DFT results

* one Ir atom on suspended single-layer 1H-WS2 containing one W vacancy: HSE06+rVV10 on r²SCAN+rVV10 geometries (remark: not checked against measurements; leaving the opening costs more) Eb for penetration through the sheet, from the landing site 0.19 eV
* amorphous InGaZnO4 with 6.9 OH/nm², loss peak (mostly the O-H stretch of OH bonded to Ga and In) in the infrared difference spectrum (after less before, reacting groups only, field normal to the surface, 20 cm-1 line width) of the step O-H* + WF6 → O-WF5* + HF, lateral cell size 1.2 nm²: r²SCAN+rVV10 (remark: such values missed their lab check in r2SCAN+rVV10; one small patch, and a learned potential made the glass; the product may have lower forms) ω_harm 3767 1/cm